[LDA] InGa4AsSb4 (space group Cm), neutral Cu interstitial, 30-atom cell, from the pure elements (remark: doubtful: it includes the strain energy of another functional's geometry): defect formation energy = 1.18 eV